First-principles data

| Formula | Space group | Case | Functional | Result |
|---|---|---|---|---|
| Pd₄Cu₃As | I4/mmm | - | N12 | density of states within about 0.4 eV of the Fermi energy 0.409 states/eV per atom |
| Ca₆NbO₈ | I4/mmm | neutral Nb self-interstitial, calculated in a cell of 30 atoms | r²SCAN | density of states within about 0.4 eV of the Fermi energy 0.338 states/eV per atom |
| CuPtSb (110) | F4̄3m | 6.4 Å thick film | AM05 | density of states within about 0.2 eV of the Fermi energy 0.368 states/eV per atom |
| K₂PbSn₂Se₄ | C2/m | - | r²SCAN | CBM effective mass 0.29 m_e |
| Ce₂Ru₂Al | Cmce | - | r²SCAN | density of states within about 0.2 eV of the Fermi energy 1.273 states/eV per atom |
| Tl₂ZnSnSe₄ | I4̄2m | - | GGA-PBEsol | K0 31 GPa |
| SrAuBiSe₃ (010) | P2₁/m | 12.2 Å thick film | HSE | valence band maximum below the vacuum level 5.75 eV |
| CaGe2P2 | R-3m | sheet, 1 layer | r²SCAN+rVV10 | ΔEf -0.39 eV atom⁻¹ |
| ScFeSi (100) | P4/nmm | 5.8 Å thick film | rMS-RPBEl | density of states within about 0.2 eV of the Fermi energy 0.957 states/eV per atom |
| MgI2 | R-3m | sheet, 3 layers | r²SCAN+D3(BJ) | CBM effective mass 0.40 m_e |
| In2Sn7 | P-31m | - | r²SCAN | computed energy band gap 0.00 eV |
| Fe₃Al₂B₂ (100) | Cmmm | 4.3 Å thick film | r²SCAN | net magnetization 1.01 Bohr magnetons per atom |
| Sn₂Sb₂STe₄ | C2/m | - | rev-vdW-DF2 | unit-cell edge length a 7.473 Å; lattice parameter b 4.315 Å; c lattice constant 17.15 Å; crystallographic density Dx 6.144 g/cm^3; mean NN distance 3.018 Å; mean nearest-neighbour (NN) distance of antimony for a coordination number of 6 3.109 Å |
| Mg₂NiGa₃ (010) | Cmcm | 8.5 Å thick film | r²SCAN | E_vac − EF 3.93 eV |
| CuTi₂O₅ | C2/c | neutral vacant O site (4-fold site), calculated in a cell of 32 atoms | r²SCAN+D3(BJ)-ATM | computed max. energy gap near EF 0.470 eV; computed energy gap between occupied and unoccupied states 0.000 eV |
| AgCu₂Zn₃ | P4/mmm | - | GGA-PBEsol | lowest zone-center optical phonon frequency (negative if imaginary) 80.94 cm-1 |